Simulation summary

[r²SCAN+rVV10] tetragonal SrBi2O2F4 [I4/mmm, #139]: magnetic moment = 0.0 Bohr magnetons per atom
[DFT-r2SCAN] Cr2Te4O11 [P21], (100) surface: surface energy = 0.7 J/m^2
[DFT-HSE06] monoclinic ZnBeSe2 [Pm, #6]: calculated min. direct gap = 3.15 eV, calculated band gap with SOC = 3.08 eV
[DFT-r2SCAN] SmYGe2 [Pmn21]: E_f = -1.0 eV/atom
[r²SCAN+rVV10] rhombohedral PbLu6Bi9Te24 [R3m, #160]: incompressibility = 31 GPa
[DFT-r2SCAN] orthorhombic Tl2AgAuHfTe4 [Pccm, #49]: magnetic moment = 0.0 Bohr magnetons per atom
[DFT-PBEsol] orthorhombic WNi12Sn2Te2 [Amm2, #38]: E_f = -0.2 eV/atom
[r²SCAN+rVV10] orthorhombic Ag2HfI6 [Fdd2, #43]: mass per unit volume = 5.90 g/cm^3, E_compound − E_competing phases = 26 meV atom⁻¹, E_coh per atom = 3.08 eV/atom
[RPBE] Ni4GaAl3 [P6/mmm], (0001) surface: hydrogen adsorption energy calculated with the RPBE functional = -0.57 eV, CH3 adsorption energy (RPBE) = 0.33 eV, ΔE(*H) − ΔE(*CH3) (GGA-RPBE) = -0.89 eV
[DFT-HSE06] orthorhombic BaMg2P2 [Pnma, #62]: calculated min. direct gap = 1.88 eV, mass per unit volume = 3.40 g/cm^3
[r²SCAN+rVV10] tetragonal LaInSb [P4/nmm, #129]: Wulff shape flatness = 1
[DFT-r2SCAN] Cs4NaSnWO3F9 [R3m]: energy of the self-trapped electron level below the conduction band edge = 3.90 eV, EST (electron) = 1.71 eV, electron self-trapping energy at a metal or metalloid site = 1.71 eV
[DFT-r2SCAN] FeCo4Ga5 [P4/mmm]: volume = 12 Å^3/atom
[DFT-r2SCAN] triclinic K2Pb3O4 [P1, #1]: calculated energy band gap = 1.9 eV
[DFT-r2SCAN] tetragonal Sc3Hf6Co8 [P4/m, #83]: shear modulus G = 72 GPa, Young's modulus of elasticity = 181 GPa
[DFT-r2SCAN] monoclinic V6Ni20ZnGa [P2_1/m, #11]: E_f = -0.2 eV/atom